Computed values

| crystal | space group | method | remark | result | measured |
|---|---|---|---|---|---|
| Cu3(SeO3)2F2 | C2/m | HSE06 | - | clamped-ion dielectric permittivity ε(∞) 3.44; real part of the refractive index 1.85; linear birefringence 0.203; below-gap reflectance 0.090; electronic part of the polarisability (α_el) 18.1 Å³ per formula unit | - |
| BaMgTaN3 | Cmcm | r²SCAN | - | clamped-ion dielectric permittivity ε(∞) 6.45; vibrational part of the static dielectric constant 18.9; real part of the refractive index 2.54; linear birefringence 0.238; below-gap reflectance 0.189; electronic part of the polarisability (α_el) 13.5 Å³ per formula unit | - |
| PbBiVO5 | P-1 | HSE06 | - | clamped-ion dielectric permittivity ε(∞) 4.59; real part of the refractive index 2.14; linear birefringence 0.115; below-gap reflectance 0.132; electronic part of the polarisability (α_el) 16.8 Å³ per formula unit | - |
| ZnMnS2 | P3m1 | r2SCAN and HSE06 | - | clamped-ion dielectric permittivity ε(∞) 5.09; vibrational part of the static dielectric constant 2.89; real part of the refractive index 2.26; linear birefringence 0.005; below-gap reflectance 0.149; electronic part of the polarisability (α_el) 11.3 Å³ per formula unit | - |
| Pb2MgTeO6 | Fm-3m | r²SCAN | has imaginary modes | clamped-ion dielectric permittivity ε(∞) 5.11; real part of the refractive index 2.26; linear birefringence 0.000; below-gap reflectance 0.150; electronic part of the polarisability (α_el) 17.6 Å³ per formula unit; maximum polar-mode LO frequency ω_LO 733 cm⁻¹ | - |
| Ag3Sn2Ge3P6 | I-43m | r²SCAN | - | clamped-ion dielectric permittivity ε(∞) 20.7; vibrational part of the static dielectric constant 3.04; real part of the refractive index 4.55; linear birefringence 0.000; below-gap reflectance 0.409; electronic part of the polarisability (α_el) 60.7 Å³ per formula unit | - |
| monoclinic Ga2S3 | Cc | r²SCAN | - | clamped-ion dielectric permittivity ε(∞) 5.47; vibrational part of the static dielectric constant 3.87; real part of the refractive index 2.34; linear birefringence 0.060; below-gap reflectance 0.161; electronic part of the polarisability (α_el) 15.7 Å³ per formula unit | size of the birefringence = 0.0239 (β, monoclinic, single crystal); Ga2S3 (γ, F-43m): electronic permittivity = 5.8 (298 K, infrared reflectivity) |
| YSiS3 | P2_1/c | r²SCAN | - | clamped-ion dielectric permittivity ε(∞) 6.25; vibrational part of the static dielectric constant 9.34; real part of the refractive index 2.50; linear birefringence 0.032; below-gap reflectance 0.184; electronic part of the polarisability (α_el) 16.2 Å³ per formula unit | - |
| Na2CoP2O7 | P4_2/mnm | HSE06 | - | clamped-ion dielectric permittivity ε(∞) 2.41; real part of the refractive index 1.55; linear birefringence 0.087; below-gap reflectance 0.047; electronic part of the polarisability (α_el) 11.8 Å³ per formula unit | - |
| type-II clathrate Ge | Fd-3m | r²SCAN | - | clamped-ion dielectric permittivity ε(∞) 11.6; vibrational part of the static dielectric constant 0.01; real part of the refractive index 3.40; linear birefringence 0.000; below-gap reflectance 0.298; electronic part of the polarisability (α_el) 4.85 Å³ per formula unit | Ge (cubic, Fd-3m): electronic permittivity = 16; Ge (diamond, Fd-3m): refractive index = 4 (298 K) |
| TeSe2 | P2_1 | r2SCAN and r2SCAN+rVV10 | - | clamped-ion dielectric permittivity ε(∞) 11.4; vibrational part of the static dielectric constant 4.81; real part of the refractive index 3.38; linear birefringence 1.003; below-gap reflectance 0.295; electronic part of the polarisability (α_el) 17.3 Å³ per formula unit | - |
| tetragonal La2CoO4 | I4/mmm | HSE06 | - | clamped-ion dielectric permittivity ε(∞) 4.69; real part of the refractive index 2.17; linear birefringence 0.079; below-gap reflectance 0.136; electronic part of the polarisability (α_el) 12.6 Å³ per formula unit | - |